Hf3Zr3MnBi2 (P-62m)
functional: DFT (r2SCAN)
modulus of the Mn atomic spin moment with SO coupling: 2.86 μ_B

monoclinic MoIBr₃ (No. 12)
functional: r²SCAN+U+rVV10
modulus of the Mo atomic spin moment with SO coupling: 2.01 μ_B
modulus of the I atomic spin moment with SO coupling: 0.16 μ_B
net μ_spin (SOC): 2.04 μB per formula unit